DFT results

According to r2SCAN, rhombohedral CoAlO2 (R-3m) (remark: the magnetic order is undecided) has a net spin moment of 0.50 Bohr magnetons per atom.
At the r2SCAN level, HoCo2NiB2 (Cmmm) (remark: 4f moments left out) shows a net spin moment of 0.00 Bohr magnetons per atom.
According to r2SCAN, tetragonal Li2FeCoAs2 (P-4m2) has a net spin moment of 0.00 Bohr magnetons per atom.
At the r²SCANh level, triclinic Rb4Hf4Ge3O16 (P1) shows a net spin moment of 0.00 Bohr magnetons per atom.
According to r2SCAN, LiLuF4 (Pbcn) has a net spin moment of 0.00 Bohr magnetons per atom.
According to r2SCAN, tetragonal Lu2CrTh3O12 (P-42m) has a net spin moment of 0.00 Bohr magnetons per atom.
According to r2SCAN, orthorhombic Pb4Sn2Sb2O13 (C2221) has a net spin moment of 0.00 Bohr magnetons per atom.
At the r2SCAN level, Sr2NiRh3O8 (R-3m) shows a net spin moment of 0.00 Bohr magnetons per atom.